Calculated properties

According to r2SCAN, AuTi3S6 (space group R-3) has a bare plasma frequency ω_pl of 2.14 eV, a root mean square (RMS) electron velocity on the Fermi surface of 3.18 ×10⁵ m/s, a ρλ of 35.4 ×10⁻¹⁶ Ω m², a minimum plasma frequency of 1.34 eV, a max. plasma freq. of 2.44 eV and a ρλ product along the best axis of 27.7 ×10⁻¹⁶ Ω m². According to r2SCAN, CaCo2GeN (space group Cmcm) has a bare plasma frequency ω_pl of 2.81 eV, a root mean square (RMS) electron velocity on the Fermi surface of 3.59 ×10⁵ m/s, a ρλ of 23.4 ×10⁻¹⁶ Ω m², a minimum plasma frequency of 2.41 eV, a max. plasma freq. of 2.99 eV and a ρλ product along the best axis of 20.2 ×10⁻¹⁶ Ω m². According to r2SCAN, Fe2Pt (space group Immm) has a bare plasma frequency ω_pl of 6.28 eV, a root mean square (RMS) electron velocity on the Fermi surface of 5.99 ×10⁵ m/s, a ρλ of 9.51 ×10⁻¹⁶ Ω m², a minimum plasma frequency of 6.20 eV, a max. plasma freq. of 6.38 eV and a ρλ product along the best axis of 8.23 ×10⁻¹⁶ Ω m². According to r2SCAN, SrZn3Al2 (space group Cmcm) has a bare plasma frequency ω_pl of 4.07 eV, a root mean square (RMS) electron velocity on the Fermi surface of 7.43 ×10⁵ m/s, a ρλ of 23.0 ×10⁻¹⁶ Ω m², a minimum plasma frequency of 2.65 eV, a max. plasma freq. of 4.94 eV and a ρλ product along the best axis of 15.8 ×10⁻¹⁶ Ω m². According to r²SCAN+rVV10, La2NiRhBi4 (space group P-4m2) has a bare plasma frequency ω_pl of 4.10 eV, a root mean square (RMS) electron velocity on the Fermi surface of 5.07 ×10⁵ m/s, a ρλ of 16.3 ×10⁻¹⁶ Ω m², a minimum plasma frequency of 2.26 eV, a max. plasma freq. of 4.76 eV and a ρλ product along the best axis of 12.5 ×10⁻¹⁶ Ω m². According to r2SCAN, Zr2InS (space group R3m) has a bare plasma frequency ω_pl of 3.54 eV, a root mean square (RMS) electron velocity on the Fermi surface of 4.24 ×10⁵ m/s, a ρλ of 17.4 ×10⁻¹⁶ Ω m², a minimum plasma frequency of 2.15 eV, a max. plasma freq. of 4.06 eV and a ρλ product along the best axis of 13.4 ×10⁻¹⁶ Ω m². According to r2SCAN, V2Cr2Mn (space group Cmcm) has a bare plasma frequency ω_pl of 3.67 eV, a root mean square (RMS) electron velocity on the Fermi surface of 3.64 ×10⁵ m/s, a ρλ of 14.7 ×10⁻¹⁶ Ω m², a minimum plasma frequency of 1.83 eV, a max. plasma freq. of 4.68 eV and a ρλ product along the best axis of 9.02 ×10⁻¹⁶ Ω m². At the r2SCAN level, MgNb4Rh5 (space group P4/mmm) shows a bare plasma frequency ω_pl of 6.08 eV, a root mean square (RMS) electron velocity on the Fermi surface of 5.29 ×10⁵ m/s, a ρλ of 7.42 ×10⁻¹⁶ Ω m², a minimum plasma frequency of 5.30 eV, a max. plasma freq. of 6.43 eV and a ρλ product along the best axis of 6.60 ×10⁻¹⁶ Ω m². According to r2SCAN, MgFe6Sn6 (space group P6/mmm) has a bare plasma frequency ω_pl of 1.90 eV, a root mean square (RMS) electron velocity on the Fermi surface of 3.38 ×10⁵ m/s, a ρλ of 50.8 ×10⁻¹⁶ Ω m², a minimum plasma frequency of 1.69 eV, a max. plasma freq. of 1.99 eV and a ρλ product along the best axis of 42.6 ×10⁻¹⁶ Ω m². According to r²SCAN+rVV10, La6Sb3TeSe2 (space group C2/m) has a bare plasma frequency ω_pl of 3.38 eV, a root mean square (RMS) electron velocity on the Fermi surface of 5.85 ×10⁵ m/s, a ρλ of 26.3 ×10⁻¹⁶ Ω m², a minimum plasma frequency of 3.16 eV, a max. plasma freq. of 3.71 eV and a ρλ product along the best axis of 22.6 ×10⁻¹⁶ Ω m². At the r2SCAN level, Y2RhIrGe2 (space group Pmc2_1) shows a bare plasma frequency ω_pl of 2.75 eV, a root mean square (RMS) electron velocity on the Fermi surface of 3.99 ×10⁵ m/s, a ρλ of 27.7 ×10⁻¹⁶ Ω m², a minimum plasma frequency of 2.32 eV, a max. plasma freq. of 3.10 eV and a ρλ product along the best axis of 20.7 ×10⁻¹⁶ Ω m². At the r2SCAN level, FeCoAlSi (space group F-43m) shows a bare plasma frequency ω_pl of 3.39 eV, a root mean square (RMS) electron velocity on the Fermi surface of 4.71 ×10⁵ m/s and a ρλ of 23.5 ×10⁻¹⁶ Ω m². At the r2SCAN level, Ir4ZnAl3 (space group R-3m) shows a bare plasma frequency ω_pl of 5.64 eV, a root mean square (RMS) electron velocity on the Fermi surface of 10.9 ×10⁵ m/s, a ρλ of 17.3 ×10⁻¹⁶ Ω m², a minimum plasma frequency of 5.25 eV, a max. plasma freq. of 5.82 eV and a ρλ product along the best axis of 16.2 ×10⁻¹⁶ Ω m². At the r2SCAN level, Ba3RhAg2 (space group Pnma) shows a bare plasma frequency ω_pl of 1.71 eV, a root mean square (RMS) electron velocity on the Fermi surface of 2.49 ×10⁵ m/s, a ρλ of 44.2 ×10⁻¹⁶ Ω m², a minimum plasma frequency of 1.61 eV, a max. plasma freq. of 1.83 eV and a ρλ product along the best axis of 40.5 ×10⁻¹⁶ Ω m². According to r2SCAN, FeRh4Zn2Ge (space group P4/mmm) has a bare plasma frequency ω_pl of 4.21 eV, a root mean square (RMS) electron velocity on the Fermi surface of 7.27 ×10⁵ m/s, a ρλ of 21.8 ×10⁻¹⁶ Ω m², a minimum plasma frequency of 4.00 eV, a max. plasma freq. of 4.31 eV and a ρλ product along the best axis of 20.2 ×10⁻¹⁶ Ω m². At the r2SCAN level, FeCo6Si3 (space group P2_1/m) shows a bare plasma frequency ω_pl of 3.87 eV, a root mean square (RMS) electron velocity on the Fermi surface of 5.34 ×10⁵ m/s, a ρλ of 20.2 ×10⁻¹⁶ Ω m², a minimum plasma frequency of 3.29 eV, a max. plasma freq. of 4.36 eV and a ρλ product along the best axis of 16.0 ×10⁻¹⁶ Ω m². According to r²SCAN+rVV10, AuSn3Te4 (space group R3m) has a bare plasma frequency ω_pl of 2.25 eV, a root mean square (RMS) electron velocity on the Fermi surface of 4.07 ×10⁵ m/s, a ρλ of 42.5 ×10⁻¹⁶ Ω m², a minimum plasma frequency of 1.81 eV, a max. plasma freq. of 2.44 eV and a ρλ product along the best axis of 36.2 ×10⁻¹⁶ Ω m². According to r²SCAN+rVV10, La5AlS4 (space group I4/m) has a bare plasma frequency ω_pl of 3.02 eV, a root mean square (RMS) electron velocity on the Fermi surface of 4.91 ×10⁵ m/s, a ρλ of 27.7 ×10⁻¹⁶ Ω m², a minimum plasma frequency of 2.73 eV, a max. plasma freq. of 3.52 eV and a ρλ product along the best axis of 21.0 ×10⁻¹⁶ Ω m². At the r²SCAN+rVV10 level, BiIn2SnSe4 (space group P2/m) shows a bare plasma frequency ω_pl of 3.71 eV, a root mean square (RMS) electron velocity on the Fermi surface of 6.45 ×10⁵ m/s, a ρλ of 23.9 ×10⁻¹⁶ Ω m², a minimum plasma frequency of 3.44 eV, a max. plasma freq. of 3.85 eV and a ρλ product along the best axis of 22.3 ×10⁻¹⁶ Ω m². At the r2SCAN level, Sc2MgMnC (space group P4/mmm) shows a bare plasma frequency ω_pl of 2.60 eV, a root mean square (RMS) electron velocity on the Fermi surface of 2.75 ×10⁵ m/s, a ρλ of 23.2 ×10⁻¹⁶ Ω m², a minimum plasma frequency of 2.51 eV, a max. plasma freq. of 2.77 eV and a ρλ product along the best axis of 19.3 ×10⁻¹⁶ Ω m². At the r2SCAN level, HfTi4Ta3N8 (space group R-3m) shows a bare plasma frequency ω_pl of 7.51 eV, a root mean square (RMS) electron velocity on the Fermi surface of 7.33 ×10⁵ m/s, a ρλ of 6.63 ×10⁻¹⁶ Ω m², a minimum plasma frequency of 7.46 eV, a max. plasma freq. of 7.61 eV and a ρλ product along the best axis of 6.47 ×10⁻¹⁶ Ω m². At the r2SCAN level, La5PtGa2 (space group Pbam) shows a bare plasma frequency ω_pl of 2.10 eV, a root mean square (RMS) electron velocity on the Fermi surface of 2.12 ×10⁵ m/s, a ρλ of 25.6 ×10⁻¹⁶ Ω m², a minimum plasma frequency of 1.83 eV, a max. plasma freq. of 2.41 eV and a ρλ product along the best axis of 18.9 ×10⁻¹⁶ Ω m². At the r2SCAN level, Co5Ir (space group C2/m) shows a bare plasma frequency ω_pl of 6.25 eV, a root mean square (RMS) electron velocity on the Fermi surface of 4.54 ×10⁵ m/s, a ρλ of 6.99 ×10⁻¹⁶ Ω m², a minimum plasma frequency of 6.12 eV, a max. plasma freq. of 6.39 eV and a ρλ product along the best axis of 6.16 ×10⁻¹⁶ Ω m². According to r2SCAN, Cr3CoAs4 (space group P2/m) has a bare plasma frequency ω_pl of 3.41 eV, a root mean square (RMS) electron velocity on the Fermi surface of 4.21 ×10⁵ m/s, a ρλ of 19.9 ×10⁻¹⁶ Ω m², a minimum plasma frequency of 3.18 eV, a max. plasma freq. of 3.61 eV and a ρλ product along the best axis of 17.1 ×10⁻¹⁶ Ω m². According to r2SCAN, ZrTi2PdO (space group I4/mcm) has a bare plasma frequency ω_pl of 2.76 eV, a root mean square (RMS) electron velocity on the Fermi surface of 2.68 ×10⁵ m/s, a ρλ of 19.2 ×10⁻¹⁶ Ω m², a minimum plasma frequency of 2.42 eV, a max. plasma freq. of 3.34 eV and a ρλ product along the best axis of 14.6 ×10⁻¹⁶ Ω m². According to r2SCAN, Mg4In2Ga5 (space group P2/m) has a bare plasma frequency ω_pl of 7.11 eV, a root mean square (RMS) electron velocity on the Fermi surface of 10.2 ×10⁵ m/s, a ρλ of 10.7 ×10⁻¹⁶ Ω m², a minimum plasma frequency of 6.08 eV, a max. plasma freq. of 8.30 eV and a ρλ product along the best axis of 8.51 ×10⁻¹⁶ Ω m². According to r2SCAN, MgHfIrPt (space group F-43m) has a bare plasma frequency ω_pl of 6.20 eV, a root mean square (RMS) electron velocity on the Fermi surface of 7.66 ×10⁵ m/s and a ρλ of 10.1 ×10⁻¹⁶ Ω m². According to r2SCAN, ScGaSn (space group Cmcm) has a bare plasma frequency ω_pl of 5.09 eV, a root mean square (RMS) electron velocity on the Fermi surface of 6.43 ×10⁵ m/s, a ρλ of 13.3 ×10⁻¹⁶ Ω m², a minimum plasma frequency of 4.32 eV, a max. plasma freq. of 6.33 eV and a ρλ product along the best axis of 9.27 ×10⁻¹⁶ Ω m². At the r²SCAN+rVV10 level, HfZrBi4 (space group I422) shows a bare plasma frequency ω_pl of 2.18 eV, a root mean square (RMS) electron velocity on the Fermi surface of 4.64 ×10⁵ m/s, a ρλ of 52.1 ×10⁻¹⁶ Ω m², a minimum plasma frequency of 1.97 eV, a max. plasma freq. of 2.56 eV and a ρλ product along the best axis of 39.1 ×10⁻¹⁶ Ω m². At the r2SCAN level, Sc5CoAl4 (space group P4/mmm) shows a bare plasma frequency ω_pl of 3.16 eV, a root mean square (RMS) electron velocity on the Fermi surface of 4.43 ×10⁵ m/s, a ρλ of 23.9 ×10⁻¹⁶ Ω m², a minimum plasma frequency of 2.35 eV, a max. plasma freq. of 3.50 eV and a ρλ product along the best axis of 20.1 ×10⁻¹⁶ Ω m². According to r2SCAN, YMgCu2Ga2 (space group P-3m1) has a bare plasma frequency ω_pl of 5.68 eV, a root mean square (RMS) electron velocity on the Fermi surface of 6.82 ×10⁵ m/s, a ρλ of 10.8 ×10⁻¹⁶ Ω m², a minimum plasma frequency of 4.73 eV, a max. plasma freq. of 6.09 eV and a ρλ product along the best axis of 9.64 ×10⁻¹⁶ Ω m². According to r2SCAN, SrAg6Ge2 (space group P4/mmm) has a bare plasma frequency ω_pl of 5.32 eV, a root mean square (RMS) electron velocity on the Fermi surface of 8.95 ×10⁵ m/s, a ρλ of 16.2 ×10⁻¹⁶ Ω m², a minimum plasma frequency of 5.28 eV, a max. plasma freq. of 5.39 eV and a ρλ product along the best axis of 15.9 ×10⁻¹⁶ Ω m².